{"formula": "Zn3SeS2(101) slab", "sg": "Cc", "case": "Zn3SeS2 termination above Zn3SeS2, from the bulk band edges", "xc": "r2SCAN", "CBM depth below vacuum [eV]": 3.80}
{"formula": "C3A", "sg": "I4/mmm", "case": "point defect V_{O}, Wyckoff position 8g (0, 0.5, 0.08)", "xc": "HSE06", "(−1/−2) thermodynamic transition level above the valence band edge [eV]": 4.07, "(−1/−2) thermodynamic transition level below the conduction band edge [eV]": 0.13}
{"formula": "Ag4SrSb2", "sg": "R-3m", "case": "dilute-limit Si incorporation", "xc": "r2SCAN", "remark": "it replaces Sb", "solution energy at the solubility limit [eV]": 0.91, "solute misfit volume [Å³ per solute atom]": -9.0}
{"formula": "Ga2MgSiAs4", "sg": "I-42m", "case": "vanadium replacing magnesium", "xc": "HSE06", "(+1/0) thermodynamic transition level above the valence band edge [eV]": 0.76, "(+1/0) thermodynamic transition level below the conduction band edge [eV]": 0.79}
{"formula": "LaBO3", "sg": "Pnma", "case": "(101) surface, ending in 2 O over La", "xc": "r2SCAN", "surface energy γ [J/m2]": 0.82}
{"formula": "ZrNiSi", "sg": "Pnma", "case": "(001) surface, ending in Zr over Si", "xc": "r2SCAN", "mean tensile surface stress (τ11 + τ22)/2 [N/m]": 2.6}
{"formula": "c-boron nitride", "case": "V_{B}-S_{N}", "xc": "r2SCAN", "remark": "S_N–v_B(0) has rearranged away from the named sites", "complex binding energy (positive if bound) for (S_{N}-V_{B})^{0} from S_{N}^{+1} + V_{B}^{-1} [eV]": 3.83}
{"formula": "4H-carborundum", "case": "V_{Si}-Ti_{Si}", "xc": "r2SCAN", "remark": "Ti_Si–v_Si(0) can rearrange into a lower defect; Ti_Si–v_Si can rearrange into a lower defect; v_Si can rearrange into a lower defect", "complex binding energy (positive if bound) for (Ti_{Si}-V_{Si})^{0} from Ti_{Si}^{0} + V_{Si}^{0} [eV]": -0.04}
{"formula": "SrGe2O5(100) slab", "sg": "C2/c", "case": "O termination above O and SrGe2O, from the bulk band edges", "xc": "HSE06", "ionisation energy [eV]": 7.75}
{"formula": "LaNi3In6", "sg": "Pmmn", "case": "(010) surface, ending in Ni over half a plane of In, half a plane of In and LaNiIn2", "xc": "r2SCAN", "shift of the outer Ni atoms toward the vacuum, relative to the slab midplane [Å]": -2.59}
{"formula": "LaMn2Ge2", "sg": "I4/mmm", "case": "neutral La vacancy, La-rich", "xc": "r2SCAN", "formation energy before geometry optimization [eV]": 4.15, "Δμ_tot [Bohr magnetons]": 0.0}
{"formula": "niobium(IV) oxide", "sg": "P21/c", "case": "point defect H_{i}", "xc": "r2SCAN with HSE06 band edges", "(+1/−1) thermodynamic transition level above the valence band edge [eV]": 0.99, "(+1/−1) thermodynamic transition level below the conduction band edge [eV]": 0.19}
{"formula": "lanthanum oxyselenide", "sg": "P-3m1", "case": "point defect Mg_{La}", "xc": "r2SCAN with HSE06 band edges", "remark": "further charges may be stable", "number of unpaired spins in charge state 0": 1, "number of unpaired spins in charge state -1": 0.00}
{"formula": "LiNb0.125Ta0.875O3", "sg": "R3c", "case": "random alloy", "xc": "HSE06", "computed band gap Eg [eV]": 5.25}
{"formula": "TiSn9O20", "sg": "C2/m", "case": "interstitial Ti", "xc": "r2SCAN with HSE06 band edges", "remark": "further charges may be stable", "number of unpaired spins in charge state +4": 0.00, "number of unpaired spins in charge state +3": 1}
{"formula": "A15 SnMo3(111) slab", "sg": "Pm-3n", "case": "half a plane of Mo termination above Sn", "xc": "r2SCAN", "mean tensile surface stress (τ11 + τ22)/2 [N/m]": 3.0}
{"formula": "ordered InAs0.5P0.5", "sg": "I-42d", "case": "point defect C_{P}", "xc": "r2SCAN+rVV10 with HSE06 band edges", "(0/−1) thermodynamic transition level above the valence band edge [eV]": 0.03, "(0/−1) thermodynamic transition level below the conduction band edge [eV]": 0.88}
{"formula": "Cu2CdSiSe4", "sg": "Pmn21", "case": "Mg on Cu's site, in the growth that favours it most", "xc": "r2SCAN with HSE06 band edges", "remark": "further charges may be stable", "energy of defect formation with the Fermi level at the gap centre [eV]": 0.70}
{"formula": "ZnCdMg14O16(001) slab", "sg": "Pmmm", "case": "Mg2CdZnO4 termination above Mg4O4, from the bulk band edges", "xc": "HSE06", "ionisation energy [eV]": 4.44}
{"formula": "BiSF", "sg": "Pnma", "xc": "r2SCAN+rVV10", "computed electronic band gap of a single layer [eV]": 2.71, "computed minimum direct band gap of the monolayer [eV]": 2.79, "computed SOC-included band gap Eg of the monolayer [eV]": 2.04}
{"formula": "CaZnO2", "sg": "Pna21", "case": "N on O's site, site 4a at 0.1 0.14 0.45", "xc": "r2SCAN with HSE06 band edges", "free-to-bound emission linewidth at 300 K (hole capture in charge state -1) [eV]": 0.54}
{"formula": "Ga4LaNaS8", "sg": "Fddd", "case": "point defect Mg_{Ga}, Wyck. 32h, x/a = 0.09, y/b = 0.3, z/c = 0.25, allowed chemical potentials that minimize the defect's E_f", "xc": "r2SCAN with HSE06 band edges", "energy of defect formation with the Fermi level at the gap centre [eV]": 0.56}
{"formula": "CoBO3", "sg": "R-3c, No. 167", "case": "samarium incorporated on the cobalt sublattice, in equilibrium with the host's decomposition products", "xc": "r2SCAN with HSE06 band edges", "energy of defect formation with the Fermi level at the gap centre [eV]": 3.55}
{"formula": "ordered MgTe0.5Se0.5", "sg": "Cm", "case": "point defect F_{Se}, Wyck. 2a, frac. coords. 0.93 0 0.29", "xc": "r2SCAN+rVV10 with HSE06 band edges", "free-to-bound emission linewidth at 300 K (hole capture in charge state 0) [eV]": 0.61}